1. FeSi-type CrSi, -3% uniaxial strain along [110]: r2SCAN near-Fermi-level density of states (DOS, window half-width ≈ 0.2 eV) 0.969 states/eV per atom, E_strain 12.04 meV per atom, tension-positive uniaxial stress -10.84 GPa
2. PtPd2Cu9 (I4/mmm, tetragonal), I4/mmm order with 67% unlike pairs: r2SCAN near-Fermi-level density of states (DOS, window half-width ≈ 0.4 eV) 0.356 states/eV per atom, relative energy E_rel (reference: P4/mmm ordering) -3.255 meV per atom
3. NaCoRhF6 (P312, trigonal): rSCAN (remark: doubtful: it includes the strain energy of another functional's geometry) E_form -2.19 eV per atom
4. PCl5 (P21/c): optPBE-vdW (remark: doubtful: it includes the strain energy of another functional's geometry) E_form -0.72 eV per atom [measured: PCl5 (P4/n): formation enthalpy -443.5 kJ/mol (298 K)]
5. BaSr2Co3O6 (C2): r2SCAN E_form -2.00 eV per atom
6. MnCu3Zn4 (P4/mmm, tetragonal), -0.75% biaxial strain in the (100) plane: r2SCAN (remark: doubtful) E_strain 0.742 meV per atom, average in-plane stress (σxx + σyy)/2 (tensile > 0) -1.173 GPa
7. CdCuZn2O4 (P2/m, monoclinic): PBEsol reflectance (589 nm) 13.14 %, real part of the complex refractive index at 589 nm 2.032, extinction coefficient at 589 nm 0.406, real part of the complex refractive index at 193 nm 1.907, extinction coefficient at 193 nm 0.893
8. B6P5As (Cm, monoclinic), +1.12% shear strain between [001] and [010]: GW (G0W0 from HSE06) calculated bandgap 1.95 eV
9. CdSiN2 (I-42d), -2.4% biaxial strain in the (001) plane: HSE06 calculated bandgap 3.14 eV
10. BeCu2PbTe4 (C2): PBEsol lattice parameter a 8.468 Å, unit-cell edge length b 12.07 Å, c 5.994 Å, density ρ 6.535 g/cc, mean distance to the closest neighbouring atom 2.532 Å
11. Nb2RuIrO8 (Imm2, orthorhombic): sX-LDA calculated bandgap 1.51 eV
12. Sn4Zn4Te3Se5 (Cmm2), Cmm2 order with 25% unlike pairs: r2SCAN+rVV10 (remark: doubtful: a label or description may not fit the structure that was computed) configurational energy relative to the ordered Cmm2 structure containing 58% unlike pairs 4.230 meV per atom